According to MACE-MPA-0 (machine-learned potential), ScInAl2N4 (space group I-4) (-1% biaxial strain in the (001) plane) has a volume of 12.6 Å³ per atom.
At the r2SCAN level, RuNiSi4 (ruthenium nickel silicide) (space group R-3m, No. 166) shows a density of states within about 0.2 eV of the Fermi level of 0.325 states/eV per atom.
At the PBE level, MnRu3 intermetallic (space group P63/mmc, No. 194) shows a computed band gap of 0.00 eV.
As measured, Si0.5Ge0.5 (alloy, amorphous) has an optical gap of 1.45 eV (film, hydrogenated a-Si,Ge:H, about 50 at.% Ge, glow discharge, Tauc plot). At the PBE0@PBE level, ordered Si0.5Ge0.5 (space group R-3m, No. 166) shows a computed band gap of 1.54 eV.
According to PBEsol, Pt2InP (space group Pmn21) (+2% uniaxial strain along [001], other dimensions held) has a computed band gap of 0.00 eV.
According to PBEsol, CoAuAg2 intermetallic (space group Pmm2, No. 25) (antiferromagnetic order between adjacent (001) planes) has a lattice constant a of 2.737 Å, a lattice constant b of 4.663 Å, a lattice constant c of 4.800 Å, a density of 12.79 g/cm³ and a mean distance to the nearest neighbour of 2.724 Å.
According to PBEsol, rhombohedral GeSe has a shear modulus (Hill average) of 35.86 GPa, a Young's modulus (Hill average) of 86.81 GPa, an elastic constant C11 of 119.8 GPa, an elastic constant C12 of 24.95 GPa and an elastic constant C13 of 30.73 GPa.
According to PBEsol, ordered Na0.5Li0.5S (space group P63/mmc, No. 194) (uniaxially strained by -1.6% along [1-100]) has a volume of 18.9 Å³ per atom.
According to PBE, Cr2OTeI2 (space group Pmm2, No. 25) (remark: doubtful: it includes the strain energy of another functional's geometry) has a formation energy of -0.46 eV per atom.
According to MACE-MPA-0 (machine-learned potential), KRbGe2O3 (space group R-3m) has an elastic constant C44 of 11.33 GPa, a Poisson's ratio (Hill average) of 0.227, a longitudinal speed of sound in a polycrystal of 3.957 km/s, a transverse speed of sound in a polycrystal of 2.352 km/s and an elastic Debye temperature of 281.8 K.
At the PET-OMat-S (machine-learned potential) level, Nb2CrCN2 (space group Immm, No. 71) ((001) in-plane biaxial strain of +1.2%) shows an energy relative to the unstrained cell of 4.216 meV/atom and a mean in-plane stress, positive in tension of 5.338 GPa.
According to PET-OMat-S (machine-learned potential), beta-Hg3K2Ge2S8 has a formation energy of -0.54 eV per atom.
At the PBEsol level, an isolated sheet of WSe2 (tungsten selenide) (lattice parameters set to WS2 values) shows a computed smallest direct gap of 2.101 eV.
At the HSEsol level, WO2 (tungsten oxide) (space group R3m, No. 160) shows a computed band gap of 1.55 eV.
According to PBE, PbCu2O2 (space group I41/amd) (remark: doubtful) has a hole mass (harmonic mean over directions) of 1.028 m_e.
At the PBE level, ordered Zr0.5Ti0.5N (space group P4/mmm, No. 123) shows a volume of 11.0 Å³ per atom.
At the MACE-MPA-0 (machine-learned potential) level, a sheet of BiSbSe2Te shows a formation energy of -0.28 eV per atom.
At the LDA level, AlBN2 (space group P3m1) (at 5 GPa) (remark: doubtful) shows a mean electron effective mass of 0.78 electron masses.
Measurements on LiNbO3 (R3c) at ambient pressure find a smallest direct gap of 4.3 eV (single crystal, 298 K, direct transition). At the PBEsol level, ferroelectric LiNbO3 (space group R3c) (at 1.5 GPa) shows a computed smallest direct gap of 3.555 eV.
According to r2SCAN, C15 CaAl2 (space group Fd-3m) has a density of states within about 0.2 eV of the Fermi level of 0.405 states/eV per atom.
According to MACE-MPA-0+D3(BJ) (machine-learned potential), GdKSeTe (space group R3m, No. 160) ((0001) in-plane biaxial strain of +1.5%) has an energy relative to the unstrained cell of 2.975 meV/atom and a mean in-plane stress, positive in tension of 0.981 GPa.
In experiments on KTcO4 (scheelite, I41/a) at ambient pressure, a = 5.654 Å (X-ray diffraction). According to r2SCAN, KTcO4 (potassium technetium oxide) (space group I41/a, No. 88) (under 3 GPa pressure) has a lattice constant a of 5.494 Å, a lattice constant c of 12.23 Å, a density of 3.618 g/cm³ and a mean distance to the nearest neighbour of 1.873 Å.
According to MACE-MPA-0 (machine-learned potential), CdTe (cadmium telluride) (uniaxially strained by +0.8% along [001]) has an energy relative to the unstrained cell of 0.137 meV/atom and a uniaxial stress, positive in tension of 0.153 GPa.
According to LDA, TaVCo6 intermetallic (space group P-6m2, No. 187) (remark: doubtful: it includes the strain energy of another functional's geometry) has a formation energy of -0.27 eV per atom.